{"formula": "4H-SiC", "sg": "P63mc", "case": "F on C's site next to Ga on Si's site, 4H polytype, charge +1, spin 1/2, on the hexagonal site of Si and the quasi-cubic site of C, about C1 symmetry, nucleus: Si with 4 C at 1.84 to 1.90 Å, 3.14 Å from the atom with the most spin", "xc": "r2SCAN on HSE06 geometries", "remark": "this charge is never the stable one", "net spin on the atom (in its Voronoi cell) [electrons]": 0.015}
{"formula": "ferroelectric orthorhombic HfO2", "case": "(F(O) + Ti(Hf)) complex, charge +2, spin 1/2, on the O site with 3 Hf at a mean 2.10 Å, about C1 symmetry, nucleus: Hf with 7 O at 2.11 to 2.22 Å, 2.16 Å from the atom with the most spin", "xc": "HSE06", "remark": "the electron may be partly the host's own", "net spin on the atom (in its Voronoi cell) [electrons]": -0.007, "net p spin on the atom (in its PAW sphere) [electrons]": -0.001, "net d spin on the atom (in its PAW sphere) [electrons]": -0.006}